RuOCl$_{2}$ (space group Immm); r²SCAN+rVV10; energy of formation: -0.99 eV per atom
Nb$_{3}$C$_{2}$ (niobium carbide) (space group P$\bar{3}$m1); r2SCAN meta-GGA; energy of formation: -0.58 eV per atom
K$_{3}$Cu$_{3}$P$_{2}$ (potassium copper phosphide) (space group R$\bar{3}$m); r2SCAN meta-GGA; energy of formation: -0.42 eV per atom
UIn3 (space group Pm-3m), no spin; r2SCAN meta-GGA; energy of formation: -0.01 eV per atom [measured: UIn3 (AuCu3 type, Pm-3m): formation enthalpy -63.7 kJ/mol (298 K, dynamic differential calorimetry)]
RbZn$_{4}$As$_{3}$ (rubidium zinc arsenide) (space group P6$_{3}$/mmc); r²SCAN+rVV10; energy of formation: -0.35 eV per atom
cubic perovskite CrSrO$_{3}$; r2SCAN meta-GGA; energy of formation: -2.68 eV per atom
orthorhombic-I ZrO2 (space group Pbca); HSE06 hybrid DFT; energy of formation: -3.58 eV per atom [measured: ZrO2 (phase not stated): formation enthalpy -1090 kJ/mol, or -3.77 eV/atom]
AcVO$_{3}$ (actinium vanadium oxide) (space group Pm$\bar{3}$m); r²SCAN+U; energy of formation: -3.25 eV per atom
NiMnAl$_{2}$O$_{6}$ (nickel manganese aluminum oxide) (space group R3); r²SCAN+U; energy of formation: -2.50 eV per atom
Cs$_{2}$CrI$_{4}$ (cesium chromium iodide) (space group P2$_{1}$/m); r²SCAN+rVV10; energy of formation: -1.23 eV per atom
Lu$_{2}$ZrRh$_{3}$ intermetallic (space group P$\bar{3}$m1); DFT (PBE); energy of formation: -0.87 eV per atom
HfRhIr intermetallic (space group Pnma); r2SCAN meta-GGA; energy of formation: -0.84 eV per atom